| crystal | symmetry | system | method | remark | result |
|---|---|---|---|---|---|
| Nb1 S2 Te2 W1 | Cm | - | r²SCAN+rVV10 | - | cell volume per atom 22.6 Å3/atom |
| W2O2I7Br | P1 | - | r²SCAN | doubtful: it includes the strain energy of another functional's geometry | enthalpy of mixing ΔH_mix from the I4 end members WOBr₄ and WOI₄ 0.692 meV/atom |
| C3 In4 | R3̄m | - | r²SCAN | without LO-TO splitting | maximum zone-center phonon frequency (no LO-TO splitting) 543 cm-1 |
| Hg1 Mg2 Sn1 | Fm3̄m | - | PET-MAD-S 1.6 (machine-learned potential) | - | speed of sound (longitudinal, polycrystalline) 2.745 km s⁻¹; polycrystalline shear wave velocity 0.536 km s⁻¹; Debye temperature from elastic constants 65.13 K |
| Y2VSbO8 | I-4m2 | - | GGA-PBEsol | - | lowest ω_opt(Γ) (< 0 if imaginary) 74.39 cm-1; mean high-frequency relative permittivity 4.110; direction-averaged lattice contribution to the thermal conductivity at 300 K 3.310 W/(m K); c-axis phonon thermal conductivity κph at T = 300 K 3.682 W/(m K); long-wavelength index of refraction (isotropic average) 2.027; birefringence Δn (ne − no) 0.182 |
| Au1 Sc2 Si2 Zn1 | P6̄m2 | - | GGA-PBEsol | - | lowest ω_opt(Γ) (< 0 if imaginary) -133.9 cm-1 |
| Nb2 Ru1 Ti2 | R3̄m | - | GGA-PBEsol | - | cell volume per atom 16.0 Å3/atom |
| Mg2 Pb1 Se1 Te2 | Cm | - | r²SCAN | - | CBM effective mass 0.63 m_e |
| SrCaTe2 | R-3m | - | revTPSS | doubtful: it includes the strain energy of another functional's geometry | enthalpy of formation -1.80 eV per atom |
| ordered Rb₀.₅K₀.₅AuSe₀.₅S₀.₅ | Amm2 | -1% isotropic strain within the (001) plane | SCAN+rVV10 | - | energy difference ΔE with respect to the unstrained lattice 0.686 meV/atom; direction-averaged in-plane stress σip (positive for tension) -0.338 GPa |
| BaSrZnAg | F-43m | - | WC | - | enthalpy of formation -0.08 eV per atom |
| Nb1 O6 Sc1 Sr2 | Fm3̄m | - | MACE-MPA-0+D3(BJ) (machine-learned potential) | - | speed of sound (longitudinal, polycrystalline) 7.348 km s⁻¹; polycrystalline shear wave velocity 4.229 km s⁻¹; Debye temperature from elastic constants 587.2 K |
| Sr2AlNbO6 | Fm-3m | - | WC | - | cell volume per atom 11.8 Å3/atom |
| Mg3Pt2Au | P4/mmm | -1.5% biaxial strain in the (110) plane | r²SCAN-L | - | N(E) within ~0.2 eV of EF 0.259 states/eV per atom; energy difference ΔE with respect to the unstrained lattice 5.000 meV/atom; direction-averaged in-plane stress σip (positive for tension) -2.911 GPa |
| Ge1 Pd1 Ti1 | F4̄3m | +1.5% isotropic strain within the (110) plane | GGA-PBEsol | without LO-TO splitting | maximum zone-center phonon frequency (no LO-TO splitting) 247 cm-1 |
| Au1 Cu1 Pb1 Se4 Zn1 | I4̄ | - | BEEF-vdW | - | enthalpy of formation -0.26 eV per atom |